DFT results

LiF(100), reaction Li* + F* + C2H6(g) → Li(C2H5)* + HF(g) at a top Li atom (originally bonded to 5 F), 1.18 nm² cell by HSE06-D3(BJ)//r2SCAN+rVV10 (remark: not checked against measurements) => reaction energy of the ligand's uptake 3.63 eV
the reaction Mo((CH3)3CN)* → Mo(CH3C(CH2)(CH3)N)* + H* on Mo/Si-terminated tetragonal MoSi2(110) by RPBE//rev-vdW-DF2 (remark: the barrier may be too low, as DFT didn't follow the whole path) => reaction barrier measured from the adsorbed reactant 1.32 eV
a (110) superlattice of rutile TiO2 and HfO2, 3 and 1 cation planes in turn, stress-free, space group Pm, the ideal rutile cell's axes a ≤ b by DFT (LDA) (remark: not checked against measurements; the rutile cell can't hold a distortion that may lower it; its symmetry isn't settled) => unit cell parameter a 4.633 Å, b 4.633 Å, length of lattice vector c 3.005 Å, V<sub>f</sub>.u. 32.25 Å^3, maximum deviation of the cell angles from 90° 1.1 degrees
YAG (Y3Al5O12) (Ia-3d), P on O's site by DD-RSH-CAM => shortest P–O separation, defect charge +5 1.57 Å, P displacement from the ideal lattice site, charge state +5 1.70 Å, shortest P–O separation, defect charge +3 1.59 Å, P displacement from the ideal lattice site, charge state +3 0.95 Å, shortest P–O separation, defect charge +1 1.75 Å, P displacement from the ideal lattice site, charge state +1 0.70 Å